{"compound": "Cl-covered W(110) (3.5 Cl atoms per nm² on the terrace)", "system": "etch step *WOCl3 + *Cl → WOCl4(g) (the W is an adatom, and takes Cl from the terrace), 1.13 nm² cell", "method": "r2SCAN+rVV10", "remark": "not checked against measurements; its electronic state is in doubt; the initial surface has a lower form", "E(adsorbed product, lowest form found) − E(reactant state) [eV]": 0.81}
{"compound": "non-crystalline SiO2 with 1 mol of OH per 6 mol of Si (simulation cell Si36O75H6)", "system": "reaction Si-OH + NH3 → Si-NH2 + H2O of one molecule with one Si-OH bond, at one 1.61 Å bond picked as typical, with the attacked Si bonded to 4 O, and the leaving O to 1 H and 1 Si at an angle of 123° to the bond", "method": "r2SCAN+rVV10", "remark": "this method missed its lab check on reaction energies; the glass is a bond-switching model", "ΔEr (free gas + empty glass → reacted glass + free gaseous byproduct, < 0 if favorable) [eV]": 0.48}